| Formula | Symmetry | Case | Functional | Remark | Result |
|---|---|---|---|---|---|
| MgO | Fm-3m | Li on Mg's site next to Sc on Mg's site, charge +1, spin 1/2, about Cs symmetry, nucleus: Sc with 6 O at 2.06 to 2.13 Å, part of the defect, 3.6 Å from the atom with the most spin | r2SCAN on HSE06 geometries | transition-metal guests' couplings missed their lab check; HSE06, which gave the structure, may spread the hole too far | isotropic ⁴⁵Sc hyperfine coupling a -1.15 MHz; axial ⁴⁵Sc hyperfine coupling b (A∥ = a + 2b) 0.19 MHz |
| HfO2/GaAs(110) with Ga_As near the interface | - | 7.3 Å into the GaAs from interface 1, the upper (110) face of GaAs against HfO2, at a site bonded to 4 Ga | HISS | one site in one model; the same calculation in HSE06 missed its lab check | transition level above valence band of GaAs (+1/0) 0.11 eV; transition level above valence band of GaAs (0/-1) 0.46 eV; transition level above valence band of GaAs (-1/-2) 0.83 eV |